DFT results

When Sr substituting for Y (site 1 of 2) in hexagonal YGaO3 in P63cm (1 in 6) is calculated with AK13, the total spin magnetic moment of the cell is 1 μ_B and the max. atomic spin moment ms is 0.237 μ_B.
We ran LDA on a neutral vacancy on the gold sublattice in AlAuNb in I4mm, #107 (27-atom supercell) and found that its density of states N(E) averaged over approximately EF ± 0.4 eV is 0.494 states/eV per atom.
When a neutral vacancy on the indium sublattice (site 1 of 3) in AlGa4In3As8 in Cm, #8 (32-atom cell, μi = μi(pure element)) is calculated with HSE06 (remark: doubtful: it includes the strain energy of another functional's geometry), the defect formation energy is 4.12 eV.
We ran HSE06 on a neutral vacancy on the gold sublattice in ZnAu2Pt in P4/mmm, #123 (32-atom cell, μi = μi(pure element)) (remark: doubtful: it includes the strain energy of another functional's geometry) and found that its defect formation energy is 0.97 eV.
We ran LDA on sulfur replacing antimony (site 5 of 5) in In7P2Sb5 in P1, #1 (1/10 substitution) (remark: doubtful: it includes the strain energy of another functional's geometry) and found that its ΔE_sub is -0.45 eV.
We ran r2SCAN on the (110) surface of GaMn2Mo in Fm-3m, #225 (6.2 Å thick film) (remark: doubtful) and found that its net magnetization is 1.54 μ_B/atom.
When hexagonal FeBaO3 is calculated with MS-PBEl (remark: doubtful: it includes the strain energy of another functional's geometry), the enthalpy of formation is -1.96 eV atom⁻¹.
When a sheet of In2TeSe in P-3m1 (1 layer) is calculated with MACE-MPA-0+D3(BJ) (machine-learned potential), the enthalpy of formation is -0.30 eV atom⁻¹.
When the (100) surface of NbTa7 in I4/mmm, #139 (11.6 Å thick film) is calculated with HSE06 (remark: doubtful: it includes the strain energy of another functional's geometry), the specific surface energy is 2.56 J/m².
When Ag2B2SSe3 in C2, #5 is calculated with HSE06, the calculated Eg^dir is 2.655 eV.
When Ga3InPAs3 in Pmm2, #25 is calculated with HSE06, the calculated largest Eg near the Fermi energy is 1.291 eV and the calculated energy gap between occupied and unoccupied states is 1.291 eV.
We ran PBEsol on AlPd6Fe in P4/mmm, #123 and found that its density of states N(E) averaged over approximately EF ± 0.4 eV is 0.808 states/eV per atom, its spin polarization near EF is -12.21 % and its max. atomic spin moment ms is 3.269 μ_B.
We ran r2SCAN+SOC on lutetium replacing scandium (next to 3 Sb, 2 Sc and 3 Te) in Sc10Sb3Te3 in P-62m, #189 (1/20 substitution) (remark: doubtful: it includes the strain energy of another functional's geometry) and found that its ΔE_sub is 0.28 eV.
We ran HSE06 on phosphorus replacing tellurium in HgCd2S2Te in I-4m2, #119 (1/5 substitution) and found that its calculated largest Eg near the Fermi energy is 0.496 eV and its max. atomic spin moment ms is 0.146 μ_B.
When GaIrGe2 in Cmcm, #63 is calculated with MACE-MPA-0 (machine-learned potential), the lowest zone-center optical phonon frequency (negative if imaginary) is 56.46 cm⁻¹.
When the (11-20) surface of Al2Cu4AgNi in R3m, #160 (10.3 Å thick film) is calculated with SG4 (remark: doubtful: it includes the strain energy of another functional's geometry), the specific surface energy is 1.60 J/m².
We ran rMS-RPBEl on a (010)-oriented film of Al3CuRu2 (t_film ≈ 12 Å, surface ∥ parent {110}_cubic, outermost Ru → Co) (remark: doubtful) and found that its work function φ is 4.43 eV.
When an atomically thin sheet of SnW2S5Te in Cm, #8 (layer count 2) is calculated with rVV10, the cleaving energy is 0.45 J/m².
When tin replacing indium in InAg3 in P63/mmc, #194 (1/6 substitution) is calculated with r2SCAN, the density of states N(E) averaged over approximately EF ± 0.4 eV is 0.301 states/eV per atom.
We ran vdW-DF2 on the (010) surface of anticotunnite Mg2Si (4.2 Å thick film) and found that its density of states N(E) averaged over approximately EF ± 0.2 eV is 0.091 states/eV per atom.
We ran LDA on In2Ga2N3As in R3m and found that its density of states N(E) averaged over approximately EF ± 0.4 eV is 0.076 states/eV per atom.
We ran HSE06 on Sn2IrCoMg2 in P-4m2, #115 and found that its compression modulus is 88 GPa.
We ran PBEsol on a neutral vacancy on the francium sublattice in CuFrCl3 in C2/c, #15 (30-atom cell, μi = μi(pure element)) (remark: doubtful) and found that its defect formation energy is 4.45 eV.
When AlGa5PAs5 in Cm, #8 is calculated with r2SCAN, the cell length a is 17.35 Å, the length of lattice vector b is 3.985 Å and the c-axis lattice parameter is 7.969 Å.